First-principles data

## zinc-blende BN, hydrogen–beryllium complex (H_i–Be_B), defect charge -1, electron spin 1/2, point symmetry close to C_3v
HSE06 results
remark: this charge is never the stable one
total boron spin population: 0.14 electrons
total beryllium spin population: 0.01 electrons
total hydrogen spin population: 0.48 electrons
total nitrogen spin population: 0.38 electrons